Computed values

compound	space group	system	functional	remark	γ_surf [J/m2]
CrSb2	Pnnm	(010) surface, 3.4 Å film	PBEsol	not the ground state	0.87
Sr2Cu6P5	I4/mmm	(1 0 1) face, 4.1 Å thick film	PET-OMAD-S (machine-learned potential)	-	0.88